r2SCAN predicts that the (101) surface of ThCr2Si2-type BaRh2As2 [I4/mmm] (3.8 Å film) has a work function of 4.31 eV.
revPBE gives Ta2NbW3 [Pm] a density of states within about 0.4 eV of the Fermi level of 0.691 states/eV per atom.
r2SCAN gives tetragonal Sr2TiSnO6 [I4/m] a calculated band gap of 3.56 eV.
r2SCAN+D3(BJ) gives a nanosheet of tetragonal tin(II) oxide (1L) an electron affinity of 2.37 eV. Experiment gives SnO (P4/nmm) an electron affinity of 3.8 eV (printed film about 4 nm thick, UPS).